First-principles data

[TASK] SrVF6 (strontium vanadium fluoride) in Fm-3m: density of electronic states g(E) within roughly 0.2 eV on either side of the Fermi level = 1.019 states/eV per atom, spin polarisation near the Fermi level = 100 %, largest local magnetic moment (spin contribution) = 1.089 Bohr magnetons
[PET-OMat-S (machine-learned potential)] SnPd2SeS2 in C2/m (remark: without LO-TO splitting): ω_max(Γ) = 325 cm^-1